Computed values

FeLa (Cmcm, no. 63), on the lattice of LaPd
functional: PBEsol
calculated band gap Eg: 0.00 eV

ZrSnS4 (C2/m)
functional: LDA
calculated band gap Eg: 0.00 eV

Nb₂Ca₂O₇ (C2/m, no. 12), -2% biaxial strain in the (001) plane
functional: HSE06
calculated band gap Eg: 5.69 eV
experimental value: unstrained Nb2Ca2O7 (phase not stated): band gap 4.3 eV (powder)

In₂AuNi₃ (P6/mmm, no. 191)
functional: r2SCAN
calculated band gap Eg: 0.00 eV

Ti₂YB₂ (I4/mmm, no. 139), on the lattice of LaTi2B2
functional: PBEsol
calculated band gap Eg: 0.00 eV

BaLaGe2 (Cmcm)
functional: WC
calculated band gap Eg: 0.00 eV

Ba3NiNb2O9 (P-3m1)
functional: HSE06
calculated band gap Eg: 4.26 eV

IrRu₂Ti₃ (I4/mmm, no. 139), +2.4% biaxial strain in the (001) plane
functional: r2SCAN
calculated band gap Eg: 0.00 eV

MgAl2SnO6 (P-3m1), at 1.5 GPa
functional: HSE06+D3
calculated band gap Eg: 1.66 eV

SrLaAgS2Se (Cmcm)
functional: GW (G0W0 from r2SCAN)
calculated band gap Eg: 2.86 eV

ordered GaSb₀.₆As₀.₄ (C2, no. 5)
functional: HSEsol
calculated band gap Eg: 0.79 eV

MnCo3Pt2Ni2 (P-4m2)
functional: PBEsol+DMFT
calculated band gap Eg: 0.00 eV

WVTa₂C₃ (Cm, no. 8)
functional: PBEsol+DMFT
calculated band gap Eg: 0.00 eV

Au4B (R-3m)
functional: WC
calculated band gap Eg: 0.00 eV

InNiF3 (Pm-3m)
functional: LDA
calculated band gap Eg: 0.29 eV

Ga₆Ca₄O₁₂S (I-43m, no. 217)
functional: LDA
calculated band gap Eg: 2.70 eV

AuSnSb (F-43m)
functional: sX-LDA
calculated band gap Eg: 0.00 eV

In₅CuS₄Se₄ (P-42m, no. 111)
functional: HSE06
calculated band gap Eg: 1.41 eV
experimental value: In5CuS4Se4 (phase not stated): band gap 1.3 eV (film, spray pyrolysis)

ordered Sr₀.₅Ca₀.₅CuAs (P-3m1, no. 164), +1.5% uniaxial strain along [0001]
functional: rSCAN
remark: doubtful: the gap is so narrow that the bands may be crossed or inverted
calculated band gap Eg: 0.02 eV

Sn₄AgPt₃Ba₂ (P-4m2, no. 115)
functional: HSE06
calculated band gap Eg: 0.00 eV

Ru2In3Pb (Pmna)
functional: HSE03+SOC
calculated band gap Eg: 0.00 eV

MnHgH₆ (C2/m, no. 12)
functional: vdW-DF-cx+SOC
calculated band gap Eg: 0.00 eV

chalcopyrite InAgS₂, +2.25% biaxial strain in the (001) plane
functional: PBE0-1/3
calculated band gap Eg: 2.77 eV
experimental value: unstrained InAgS2 (chalcopyrite, I-42d): band gap 1.88 eV (300 K, direct)

Nb₁₀Si₆C (P-31m, no. 162)
functional: vdW-DF-cx
calculated band gap Eg: 0.00 eV

RhLiCs₂F₆ (P-3m1, no. 164), -1% uniaxial strain along [11-20]
functional: DD-r2SCANH
calculated band gap Eg: 7.81 eV

C₆Br₃F₃ (C2/c, no. 15)
functional: r2SCAN+D3(BJ)
calculated band gap Eg: 3.17 eV

chalcopyrite GaAgTe₂, +1% biaxial strain in the (001) plane
functional: HSE06
calculated band gap Eg: 1.16 eV
experimental value: unstrained GaAgTe2 (chalcopyrite, I-42d): band gap 1.32 eV (direct)

ordered Ge₀.₆Sn₀.₄Se₀.₂Te₀.₈ (Imm2, no. 44), +3% biaxial strain in the (001) plane, other dimensions held
functional: LDA
calculated band gap Eg: 0.15 eV

HgLi₂GeS₃Se (P1, no. 1), P1 order with 67% unlike pairs
functional: HSE06
calculated band gap Eg: 2.98 eV

MnCuRbTe₂ (I-4m2, no. 119), -2.4% uniaxial strain along [001]
functional: r2SCAN
calculated band gap Eg: 0.82 eV

ordered Cs₀.₅K₂.₅P (P3m1, no. 156)
functional: HSEsol
calculated band gap Eg: 0.73 eV

Al₂Ga₃In₂As₇ (R3m, no. 160)
functional: PBEsol
remark: doubtful: the gap is so narrow that the bands may be crossed or inverted
calculated band gap Eg: 0.04 eV